Computed values

Calculations on Sn at the Σ3 (111)[1-10] symmetric tilt grain boundary (coherent twin) in fcc Ir (substituting for Ir, 5.21 solute atoms per nm²) with PBEsol+SOC + Landauer transport (remark: the same calculation in r2SCAN missed its lab check on pure metals' clean boundaries; may not be converged) yield a solute-induced increase in specific grain boundary resistance of 0.444 fΩ m², a resistance–area product (RA) of 0.582 fΩ m², a mean probability of electron backscattering at the interface of 51.4 % and a Landauer conductance per unit area of 0.8839 ×10¹⁵ S/m².